First-principles data

formula; case; functional; remark; result
neutral aqueous hydrolysis of Ga(OH)2(H2O)–AsH2 (a cluster mimicking GaAs) at the Ga–As bond; no further explicit waters, etchant at 1 mol/L, hydrolysis; ωB97M-V/C-PCM//B3LYP-D4; "this method missed its lab check; the change with temperature is unreliable; the metal has fewer neighbors than in many solids, so may react far more easily than its film; the metal may hold too few waters; ωB97M-V's barriers on metals are below measured ones"; "log10 of the reaction rate per bond in 1/s from the Eyring equation for pure water at 80 °C -3.3; log10 of the reaction rate per bond in 1/s from the Eyring equation for pure water at 160 °C -1.3"
rutile GeO2; C-on-O substitution, 1 × 10²⁰ neutral defects per cubic centimeter; HSE06 (partly with r²SCAN force constants) + T-matrix and Boltzmann transport; "the same calculation in r2SCAN missed its lab check; the change in the bonds probably reaches beyond the atoms calculated"; "κL (⊥ c, 300 K) 37.9 W/m·K; phonon thermal conductivity parallel to the c-axis at T = 300 K 61.8 W/m·K"
amorphous indium gallium oxide with an atomic In:Ga ratio of 1:2; "In atom (bonded to 5 O; 3.47 Å from the defect) at interstitial H (charge -1; as H on metal; nearest metals Ga at 1.5 Å, In at 3.0 Å, In at 3.0 Å, Ga at 3.1 Å and Ga at 3.2 Å)"; r²SCAN; "not checked against measurements; a learned potential made the glass; usually not the lowest form at this charge; without the cell's charged background, about 0.2 eV higher per unit of positive charge; with the core hole its sign may differ"; "initial-state In 1s binding energy relative to the average for indium in the defect-free film -0.28 eV; initial-state contribution to the In 1s binding energy shift, referenced to the same atom with no defect present 0.13 eV"
reaction Rh(EtCp)* + O* → Rh* + cyclo[C(CH2CH3)(O)CHCHCHCH]* on Rh(111); -; r²SCAN+rVV10//rev-vdW-DF2; "the same calculation in rev-vdW-DF2 missed its lab check; the saddle is only one stage's, and another may be higher; a much lower path may exist; DFT didn't follow the whole path; the slab's lower magnetic state isn't used"; activation energy relative to the separately adsorbed reactants 1.92 eV